Calculated properties

Crystal & Symmetry & System & Functional & Remark & Result \\
\hline
In$_{2}$CdF$_{4}$ & I4/mmm, No. 139 & (001) biaxial strain, ε$_{∥}$ = +3.6%, ε$_{⊥}$ = 0 & LDA & - & strain energy per atom 16.54 meV atom⁻¹; mean in-plane stress σ$_{∥}$ (positive = tensile) 4.320 GPa \\
ilmenite ZnSnO$_{3}$ & - & -3% (0001) biaxial strain & rigid-ion Morse (force field) & - & strain energy per atom 23.36 meV atom⁻¹; mean in-plane stress σ$_{∥}$ (positive = tensile) -11.54 GPa \\
GeSi$_{2}$ & I$\bar{4}$m2, No. 119 & -2% (001) biaxial strain & LDA & - & strain energy per atom 8.639 meV atom⁻¹; mean in-plane stress σ$_{∥}$ (positive = tensile) -3.444 GPa \\
Au$_{2}$HgGeTe$_{4}$ & I$\bar{4}$2m, No. 121 & uniaxial strain ∥ [100]: +1%, transverse dimensions constant & HSE06 & - & strain energy per atom 0.637 meV atom⁻¹; uniaxial stress (tension positive) 0.648 GPa \\
2H-Ge & - & +3% shear, axes [0001] and [11$\bar{2}$0] & Tersoff (force field) & - & strain energy per atom 3.394 meV atom⁻¹; shear component of the stress tensor 1.596 GPa \\
Be2Hg2ZnS5 & I-4m2 & -3.6% uniaxial strain along [110], other dimensions held & PBEsol & - & strain energy per atom 8.019 meV atom⁻¹; uniaxial stress (tension positive) -3.780 GPa \\
ilmenite NiTiO$_{3}$ & - & -1% axial strain in the [0001] direction & rigid-ion Morse (force field) & not the ground state & strain energy per atom 0.834 meV atom⁻¹; uniaxial stress (tension positive) -2.575 GPa \\
PtSSe & C2/m, No. 12 & -1.2% (100) biaxial strain & vdW-DF-cx & - & strain energy per atom 3.563 meV atom⁻¹; mean in-plane stress σ$_{∥}$ (positive = tensile) -2.221 GPa \\